Computed values

orthorhombic Al2 As3 In1 (space group Imm2, #44), -1% uniaxial deformation along [001] by DFT (PBEsol) -> hole eff. mass (directional harmonic avg.) 0.184 m₀, energy relative to the unstrained structure 0.476 meV atom⁻¹, uniaxial stress (tension positive) -0.608 GPa
hexagonal Cu1 Ge1 La3 S7 (space group P6₃, #173), constrained to the La₃CuPbS₇ lattice by DFT (r2SCAN) -> hole eff. mass (directional harmonic avg.) 1.455 m₀
hexagonal C1 Cd1 F1 O3 Rb1 (space group P-6m2, #187) by r2SCAN+D3(BJ) (remark: doubtful) -> hole eff. mass (directional harmonic avg.) 5.447 m₀
trigonal Ga1 In1 O6 W1 (space group P-31c, #163) by rSCAN (remark: doubtful) -> hole eff. mass (directional harmonic avg.) 2.015 m₀
ZnAlSbSe (space group R3m) by r2SCAN+SOC -> hole eff. mass (directional harmonic avg.) 0.199 m₀
tetragonal Pb₂ZrTiO₆ (PZT 50/50) (space group P4/mmm, #123) by AM05+U -> hole eff. mass (directional harmonic avg.) 0.449 m₀
triclinic C₂₀H₁₄N₄ (space group P-1, #2) by vdW-DF2 (remark: doubtful) -> hole eff. mass (directional harmonic avg.) 2.591 m₀
monoclinic Ag1 Au1 K2 Se2 (space group C2/m, #12) by DFT (r2SCAN) -> hole eff. mass (directional harmonic avg.) 0.842 m₀, G_VRH 8.75 GPa, Hill-averaged Young's modulus 22.52 GPa, Poisson's ratio (Voigt–Reuss–Hill average) 0.288, longitudinal wave speed cL in a polycrystal 2.401 km s⁻¹
rhombohedral Al2 In3 P5 (space group R3m, #160) by DFT (r2SCAN) -> hole eff. mass (directional harmonic avg.) 0.282 m₀
K2CdSnCl6 (space group R3) by r2SCAN+D3(BJ) -> hole eff. mass (directional harmonic avg.) 0.929 m₀
monoclinic C2 Mg1 N2 Se2 (space group P2₁/c, #14), 4.5 GPa by r2SCAN+D3(BJ) -> hole eff. mass (directional harmonic avg.) 0.766 m₀
orthorhombic As2 Cs1 Mg3 P1 Zn1 (space group Pmm2, #25) by DFT-LDA -> hole eff. mass (directional harmonic avg.) 0.391 m₀
rhombohedral F3 Ge3 O4 P1 (space group R3, #146) by r2SCAN+rVV10 -> hole eff. mass (directional harmonic avg.) 1.922 m₀
monoclinic Al2 Cu4 In1 S4 Sc1 Se4 (space group C2, #5), (100) biaxial strain, ε = -2% by DFT (PBEsol) -> hole eff. mass (directional harmonic avg.) 0.387 m₀, energy relative to the unstrained structure 5.587 meV atom⁻¹, mean in-plane stress σ∥ (positive = tensile) -2.057 GPa
orthorhombic Al4 B3 P7 (space group Imm2, #44) by DFT (PBEsol) -> hole eff. mass (directional harmonic avg.) 0.316 m₀
rhombohedral Lu1 O1 Si1 (space group R-3m, #166) by MS1 -> hole eff. mass (directional harmonic avg.) 0.655 m₀, median optical transition energy 4.476 eV